GaF3(01-12) surface at its five-coordinated site, reaction Ga* + F* + HBr(g) → GaBr* + HF(g) at a top Ga atom (originally bonded to 5 F), 2.01 nm² cell by rev-vdW-DF2//r2SCAN+rVV10 (remark: not checked against measurements; a state may be metastable) -> ΔE of ligand uptake -0.26 eV
homogeneous gas reaction RuF5 + SiCl2 → Ru(SiCl2F)F4 (bond insertion) by ωB97M-V//ωB97X-D3(BJ) (remark: this method missed its lab check on transition metals' reaction enthalpies; a species has a lower, rearranged form) -> H(products) − H(reactants) at 298 K -430.2 kJ mol⁻¹, ΔG_rxn (100 °C, 1 bar) -370.1 kJ mol⁻¹, ΔG_rxn (200 °C, 1 bar) -352.9 kJ mol⁻¹, ΔG_rxn (300 °C, 1 bar) -335.7 kJ mol⁻¹, ΔG_rxn (400 °C, 1 bar) -318.5 kJ mol⁻¹
monoclinic HfO2, space group P21/c, anion-doped with carbon (3.12% of anion sites) and containing 3.12% compensating oxygen vacancies, stress-free, Hf32C2O60 cell by DFT-PBEsol (remark: not checked against measurements) -> direction-averaged optical permittivity 5.17
Ga2O3 in the amorphous phase, O atom (bonded to 3 Ga; 2.63 Å from the defect) at an O vacancy (charge +2; the missing O was bonded to 3 Ga; nearest metals Ga at 2.0 Å, Ga at 2.2 Å, Ga at 2.6 Å, Ga at 3.1 Å and Ga at 3.4 Å) by LAK on r2SCAN geometries (remark: such values missed their lab check; a learned potential made the glass) -> ¹⁷O quadrupole coupling constant (C_Q) 5.87 MHz
monoclinic HfO2 (space group P21/c), interstitial Rh, charge +2, spin 1/2, about Ci symmetry, nucleus: O with 3 Hf at 2.04 to 2.12 Å, 4.99 Å from the atom with the most spin, mean of 2 alike by PBEsol on HSE06 geometries -> Fermi contact hyperfine coupling a_iso of ¹⁷O -1.17 MHz, axial component of the ¹⁷O hyperfine tensor, (A∥ − A_iso)/2 -1.12 MHz, ¹⁷O quadrupolar coupling constant CQ -0.59 MHz, site spin magnetisation (Voronoi-cell integration) 0.007 electrons
surface reaction MoO2Cl2(ads) + Al(ads) → MoO2Cl(ads) + AlCl(ads) on Mo(110) bearing 14.3 preadsorbed Al per nm², 1.12 nm² cell by optB88-vdW//rev-vdW-DF2 (remark: the same calculation in rev-vdW-DF2 missed its lab check on clean surfaces' barriers; it may split as it lands; the barrier may be too low, as DFT didn't follow the whole path) -> transition-state energy relative to the separately adsorbed reactants 0.51 eV
antipolar Pbca-Hf0.5Zr0.5O2 with 6.25% of the host cations replaced by barium and 12.5% by tantalum, stress-free, one quasi-random Hf13Zr13Ta4Ba2O64 cell by r2SCAN+rVV10 -> ECN of Ta 6.4, average bond length of Ta 2.038 Å, ECN of Hf 6.7, average bond length of Hf 2.137 Å, ECN of Zr 6.7, average bond length of Zr 2.150 Å
reaction Co(iPr-amd)2(g) + 12 Zn(C2H5)2(g) → Co(s) + 12 Zn(g) + 30 C2H4(g) + 4 HCN(g) + 15 H2(g), iPr-amd: N,N'-diisopropylacetamidinate by RPBE//rev-vdW-DF2 (remark: this method missed its lab check, putting depositions too far uphill) -> electronic energy change of the reaction, ΔE 30.62 eV, reaction Gibbs energy at 200 °C with all gaseous species at partial pressures of 1 bar -4.56 eV, reaction Gibbs energy at 300 °C with all gaseous species at partial pressures of 1 bar -10.87 eV, reaction Gibbs energy at 400 °C with all gaseous species at partial pressures of 1 bar -17.16 eV
CHCHCH(a) → C2H2(a) + CH(a) on the iridium (100) surface by RPBE//rev-vdW-DF2 (remark: not checked against measurements) -> reaction energy with each species adsorbed separately -0.61 eV
chlorine-terminated Si0.5Ge0.5 (100) in the 2×1 reconstruction with singly capped dimer atoms, one impact of a neutral 50 eV Ar atom, incident at 75° from the normal, on a line that passes 1.96 Å from Cl 2.0 Å above the top and 1.78 Å from Cl 1.9 Å above the top, slab at 0 K, depths below the host's highest atom, negative above it by r2SCAN molecular dynamics (remark: one trajectory, not a mean) -> potential energy gain after 25.9 fs 0.05 eV, potential energy gain after 30.1 fs 0.46 eV, potential energy gain after 39.4 fs 2.86 eV, potential energy gain after 51.4 fs 1.22 eV, potential energy gain after 81.6 fs 1.05 eV, potential energy gain after 112 fs 1.85 eV
aqueous SiF3-OSi(OH)3 + HF reaction (Si–O cleavage, SiO2 cluster model), 2 further explicit waters, etchant at 1 mol/L, associative path by ωB97M-V/SMD//B3LYP-D4 (remark: this method missed its lab check) -> Gibbs free energy change from the separated reactants to the product complex at 25 °C 14.9 kJ mol⁻¹
zinc-blende GaAs (space group F-43m), Mg on Ga's site next to O on As's site, in its lowest form at each charge by DFT-HSE06 (remark: a charge isn't stable at this strain) -> (0/-1) charge transition level above the VBM at +1.5% hydrostatic volume change 1.248 eV, (0/-1) transition level above the valence band maximum under +2% biaxial (001) in-plane strain, for the lowest-energy orientation 1.099 eV
[MoO2(C2HO4)2(H2O)] = [MoO2(C2H2O4)(C2O4)(OH)]⁻ + H⁺ in aqueous solution, ligand, in any protonation state: oxalate by DLPNO-CCSD(T)/CBS//B3LYP-D4 plus ωB97M-V/SMD solvation with no outer waters and a literature proton hydration energy (remark: the same calculation in ωB97M-V/SMD missed its lab check; the method's mean absolute error on like measurements is 4.4 log units) -> acid dissociation constant (pKa) at 25 °C -4.8
hafnon (HfSiO4), Mn dopant on a Hf site, net spin 4 μB at charge +1 and 3 μB at charge 0 by DD-r2SCAN (remark: the spin is unsure; such values missed their lab check) -> emission FWHM at 0 K for electron capture in charge state +1 0.62 eV
amorphous Ga-Zn oxide (Ga:Zn = 1:2), Ga atom (bonded to 4 O; 3.85 Å from the defect) at an O vacancy holding two H (charge 0; as two H on metals; the missing O was bonded to 1 Ga and 3 Zn; nearest metals Ga at 1.8 Å, Zn at 2.1 Å, Zn at 2.2 Å, Zn at 3.1 Å and Zn at 3.2 Å) by DFT-r2SCAN (remark: not checked against measurements; a learned potential made the glass; includes a lasting rearrangement of the glass; with the core hole its sign may differ) -> initial-state Ga 1s binding energy relative to the average for gallium in the defect-free film 0.07 eV, ΔEB(Ga 1s, initial state) with respect to the same site in the defect-free cell 0.08 eV
alpha-GeSe, interstitial Cr by r2SCAN+rVV10 -> r_min(Cr–Ge), charge state q = +3 2.48 Å, r_min(Cr–Se), charge state q = -1 2.43 Å
HN(CH3)2 adsorbed on Al-terminated D023-ZrAl3(110) by rev-vdW-DF2 (remark: this method missed its lab check on binding energies) -> ΔG_ads (harmonic approximation, 200 °C, 10 Pa) 0.04 eV, ΔG_ads (harmonic approximation, 300 °C, 10 Pa) 0.29 eV, ΔG_ads (harmonic approximation, 400 °C, 10 Pa) 0.53 eV
La on Si's site near the interface of amorphous La2O3 on amorphous SiO2, 2.7 Å into the amorphous SiO2 from interface 1, at a site bonded to 4 O by TASK (remark: one site in one model; shallow levels aren't counted; includes a wider rearrangement of the stack) -> stable charge state q for any EF in the a-La2O3 gap -1 e
a-GaZnO (Ga:Zn = 2:1), Zn atom (with a share of the trapped electrons; neighbours O at 1.95, 1.98 and 2.03 Å; nearest metal Zn at 2.45 Å; 2.58 Å from the defect) at interstitial H (charge -1; as a hydroxyl; nearest metals Zn at 2.3 Å, Ga at 2.4 Å, Ga at 2.5 Å, Zn at 2.6 Å and Ga at 3.3 Å) by r2SCAN ΔSCF (remark: not checked against measurements; a learned potential made the glass; it may ionize in a larger cell; metals trap two of the electrons; without the cell's charged background, about 0.2 eV higher per unit of positive charge) -> Zn 2p core-level binding energy shift relative to the Zn average in the defect-free film -0.92 eV
regular Si-O bond near the interface of SiO2-covered Si0.5Ge0.5(001) strained to the Si lattice constant, 0.6 Å into the Si0.5Ge0.5 from interface 1, total charge 0, reaction: Si-O + HF → Si-F + H-O by HISS (remark: one path at one site in one model; not checked against measurements) -> formation energy of the initial state from the neutral site and gas-phase HF 0.21 eV, TS energy referenced to the separated reactants, neutral site and gas-phase HF 1.27 eV, energy of the reaction-path end point relative to the neutral site and HF at infinite separation 0.73 eV
bare (100)-oriented germanium surface with asymmetric dimers in a primitive (2×2) pattern, surface Ge atom (bonded to 3 Ge, and to N of the adsorbate; 0.7 Å below the adsorbate-free surface's top heavy atom) beside intact adsorbed NH3, coverage 0.78 per nm² by r2SCAN+rVV10 -> length of the shortest germanium–germanium bond 2.46 Å, maximum Ge–Ge bond length 2.57 Å, d(Ge–N_ads) 2.12 Å
TiSi (space group Pnma, #62), vacancy-assisted Ag migration, on Ti's site, paired with a vacancy of Ti, axes b < c < a by PBEsol on r2SCAN geometries (remark: the same calculation in r2SCAN missed its lab check) -> Q at fixed vacancy concentration 2.89 eV
reaction Cu(P(CH3)3)(acac)* → Cu(CH3C(O)CHC(CH2)O)(P(CH3)3)* + H* on Al-terminated θ-CuAl2(001) precovered with 21.9 Cu per nm², 1.83 nm² cell, acac: acetylacetonate by r2SCAN+rVV10//rev-vdW-DF2 (remark: the same calculation in rev-vdW-DF2 missed its lab check on clean surfaces' barriers; the surface itself rearranges; counts from the reactant's rearranged layer; the top may be too high, as its layer is in a higher form than the reactant's; the layer is metastable; the clean surface was searched harder than the layer; it binds differently on the clean surface) -> difference in gas-referenced transition-state energy between the covered and clean surfaces (covered − clean) -0.37 eV
gas-phase formation of WBr4I and HBr from WBr5 and HI by protonolysis by ωB97M-V//ωB97X-D3(BJ) (remark: this method missed its lab check on transition metals' reaction enthalpies; strong spin-orbit coupling is left out) -> H(products) − H(reactants) at 298 K 3.3 kJ mol⁻¹, ΔG_rxn (100 °C, 1 bar) 3.3 kJ mol⁻¹, ΔG_rxn (200 °C, 1 bar) 3.6 kJ mol⁻¹, ΔG_rxn (300 °C, 1 bar) 3.9 kJ mol⁻¹, ΔG_rxn (400 °C, 1 bar) 4.3 kJ mol⁻¹